Computed values

Within DD-PBE0, hydrogen interstitial defect in amorphous In-Ga-Zn oxide of metal composition In:Ga:Zn = 3:1:1 (168-atom supercell, sample 4, E$_F$ at the CBM, referenced to ½H$_2$) (remark: a learned potential made the glass; not checked against measurements) is found to have a defect formation energy at the lowest-energy site, q = +1 of -0.86 eV.